Calculated properties

According to r²SCAN, Cl9 In7 Se6 Zr2 in P-6 has an effective mass of electrons of 1.21 mₑ.
According to r2SCAN+rVV10, Sr2CaMgSn2 in P-4m2 has an effective mass of electrons of 0.62 mₑ.
At the r2SCAN+rVV10 level, Rb2NaTlBr6 in Fm-3m shows an effective mass of electrons of 0.32 mₑ.
According to r2SCAN+D4, Ge1 Pt1 Te1 in P2_13 has an effective mass of electrons of 0.97 mₑ.
According to r2SCAN+rVV10, InCl (indium(I) chloride) in P4/nmm has an effective mass of electrons of 0.39 mₑ.
According to r²SCAN, the lanthanum indium oxide LaIn3O6 in R-3 has an effective mass of electrons of 0.37 mₑ.
At the r2SCAN+rVV10 level, TlCl (thallium(I) chloride) in Cmcm shows an effective mass of electrons of 0.35 mₑ. In experiments on TlCl (CsCl structure, Pm-3m), the electron mass is 0.56 m_e (polaron mass, R point).
According to r2SCAN+rVV10, CsBi2CuS4 in Cmc21 has an effective mass of electrons of 0.33 mₑ.
At the r²SCAN level, NaBiO2 in C2/c shows an effective mass of electrons of 0.42 mₑ.
According to r2SCAN+rVV10, Al1 Sb1 Se1 Zn1 in Pmm2 has an effective mass of electrons of 0.19 mₑ.
At the r2SCAN+rVV10 level, RbCrI3 in C2/c shows an effective mass of electrons of 2.89 mₑ.
According to r²SCAN, the copper titanium telluride Cu4TiTe4 in P-43m has an effective mass of electrons of 2.78 mₑ.
According to r²SCAN, PbGeO3 (lead metagermanate) in R-3 has an effective mass of electrons of 0.85 mₑ.
At the r²SCAN level, cubic spinel zinc germanate shows an effective mass of electrons of 0.27 mₑ.
According to r²SCAN, Li4 O12 Pb2 Si3 in R-3c has an effective mass of electrons of 0.55 mₑ.
According to PBE, the manganese vanadium selenide MnVSe in F-43m has an effective mass of electrons of 0.41 mₑ.